Computed values

cubic double perovskite AlNbO6Sr2, Si_Al defect by DD-RSH-CAM (remark: further charges may be stable) -> transition level above valence band (+1/0) 4.70 eV, transition level below conduction band (+1/0) 1.03 eV
Ba3Hf2O7 (I4/mmm), Al on Hf's site by HSE (remark: further charges may be stable) -> transition level above valence band (0/-1) 0.80 eV, transition level below conduction band (0/-1) 4.38 eV
Mg3Nb2O8 (Cmce), Nb_Mg defect, at (0, 0, 0), Wyckoff 4a by DD-RSH-CAM -> transition level above valence band (-2/-3) 6.94 eV, transition level below conduction band (-2/-3) 1.01 eV
AsFSrZn (P4/nmm), Co_Zn defect by HSE -> transition level above valence band (0/-1) 0.85 eV, transition level below conduction band (0/-1) 0.66 eV